{"compound": "Ta3MnRu4C2", "space_group": "P4/mbm", "method": "DFT (PBE)", "cell length a [Å]": 9.446, "c [Å]": 2.889}